## tetragonal KCu$_2$Te$_2$ (I4/mmm)
r2SCAN results
resistivity at 300 K: 36 μΩ cm

## L21 Ni$_2$ZrAl
r2SCAN results
resistivity at 300 K: 58 μΩ cm

## trigonal Y$_3$C$_{12}$Se$_2$ (P$\bar{3}$m1)
PBEsol results
resistivity at 300 K: 44 μΩ cm

## cubic Ti$_8$C$_6$N (Fm$\bar{3}$m)
r2SCAN results
resistivity at 300 K: 28 μΩ cm

## monoclinic Li$_6$Pd$_5$As (P2/m)
r2SCAN results
resistivity at 300 K: 11 μΩ cm

## orthorhombic RbPt$_6$Cd$_6$ (Immm)
r2SCAN results
resistivity at 300 K: 22 μΩ cm

## trigonal Sc$_3$Hf$_2$WOs$_6$ (P$\bar{3}$m1)
r2SCAN results
resistivity at 300 K: 5 μΩ cm

## cubic ScTi$_3$N$_4$ (Pm$\bar{3}$m)
PBEsol results
resistivity at 300 K: 16 μΩ cm